Simulation summary

Formula & Space group & Functional & Cell volume per atom [A^3/atom] \\
\hline
Sn$_2$Sc$_2$O$_7$ & Pmmn, No. 59 & DFT (r2SCAN) & 11 \\
ZnV$_2$C MAX phase & - & DFT (r2SCAN) & 12 \\